PdGeSe3 in C2/m by SCAN -> conduction-band effective mass 0.34 m0
Al3AgY4(1 1 0) in P4/mmm, 5.0 Å thick film by r²SCAN+SOC (remark: doubtful: it includes the strain energy of another functional's geometry) -> surface formation energy 1.11 J/m^2
V3Ti2Si4 in P21/c by PET-OMat-S (machine-learned potential) -> volume per atom 13.9 Å3/atom
L10 CdPd(1 1 0), 4.2 Å thick film by r²SCAN -> average nearest-neighbor distance 2.778 Å, vertical distance between the film's topmost and bottommost nuclei 2.491 Å, shortest nearest-neighbor distance 2.756 Å
Sn2Sc6O, (0001)-oriented slab, ≈10-Å-thick layer with the outermost Sc substituted by Y, indices in the ordered crystal's lattice basis by HSE12s -> DOS within ~0.2 eV of EF 0.814 states/eV per atom
SnPt2LaP in Cmme, point defect As(P), substitution level 1/6 by GGA-PBEsol (remark: doubtful: the average over energy may be far from the value at the Fermi level itself, and can even change the other way) -> DOS within ~0.4 eV of EF 0.474 states/eV per atom
Zr3Fe2Si4, (010)-oriented slab, ≈8-Å-thick layer with the outermost Fe substituted by Co, indices in the ordered crystal's lattice basis by r²SCAN -> magnetic moment per atom 0.33 μ_B/atom
3R-silver indium oxide, point defect Ru(Ag), substitution level 1/7 by HSE -> calculated largest gap near EF 0.256 eV, calculated HOMO-LUMO gap 0.256 eV, net spin magnetisation per cell 3 μ_B [observed: undoped AgInO2 (α, delafossite, R-3m): band gap = 1.9 eV]
VNbO5 in Pnma, point defect Ge(O) (site 3 of 4), substitution level 1/20 by r²SCAN+rVV10 (remark: doubtful: differences from other cells or methods may come from unequal k-meshes, smearings or other settings) -> largest atomic spin magnetic moment 1.425 μ_B
Ti3Mn3Cr2 in R-3m by LDA (remark: doubtful: it includes the strain energy of another functional's geometry) -> formation energy per atom -0.18 eV/atom
germanium oxide (GeO2) in Pnma, (1 0 0) slab, 7.2 Å thick film by HSE12 -> ionization potential 7.97 eV
HgMgSe2 in Cm by HSE -> calculated lowest direct band-gap energy E_dir 1.485 eV
CaIn2As2O7 in R32, Bi substituting for As, 1 in 6 by GGA-PBEsol -> substitution energy 0.06 eV
MgRh2 in P63/mmc, (10-10) surface, 8.8 Å film by PET-OMAD-S (machine-learned potential) -> surface formation energy 1.62 J/m^2
A15 IrMo3 by PBEsol+DMFT -> largest persistent d-electron local moment in the paramagnet 0.113 μ_B, largest instantaneous d-shell moment m_inst 1.768 μ_B
SnAgPt6 in P4/mmm, point defect Mg(Ag), substitution level 1/4 by mBEEF -> DOS within ~0.4 eV of EF 0.778 states/eV per atom
Al2Fe3Ti(1 0 1) in P4/mmm, 10.9 Å thick film by EAM (force field) -> surface formation energy 1.58 J/m^2
La-438 (La4Ni3O8) in I4/mmm, point defect Cr(Ni) (site 1 of 2), substitution level 1/6 by GGA-PBEsol (remark: doubtful: differences from other cells or methods may come from unequal k-meshes, smearings or other settings) -> largest atomic spin magnetic moment 2.619 μ_B
Ti2Pt3Zn2 in R-3m, Al substituting for Zn, 1 in 8 by HSE -> DOS within ~0.4 eV of EF 0.394 states/eV per atom
Sn2SiGeN4 in Cm by r²SCAN -> hole effective mass mh* harmonically averaged over directions 0.613 m0, maximum zone-centre vibrational frequency of the computational cell 878.4 cm^-1, mixing energy relative to SnGeN2 and SnSiN2 in the Ima2 structure 1.245 meV per atom
ZnAgPtSc(1 1 0) in F-43m, 11.3 Å thick film by SCAN+rVV10 -> vacuum work function 4.27 eV
CaCu2Ge in P63/mmc, (10-10) surface, 3.6 Å film by r²SCAN -> average nearest-neighbor distance 2.509 Å, vertical distance between the film's topmost and bottommost nuclei 2.265 Å, shortest nearest-neighbor distance 2.411 Å
Co3W(1 0 0) in I4/mmm, 5.3 Å thick film by r²SCAN (remark: doubtful) -> magnetic moment per atom 0.76 μ_B/atom
CuAg2Mg(1 0 0) in I-4m2, 5.9 Å thick film by r²SCAN -> surface formation energy 1.09 J/m^2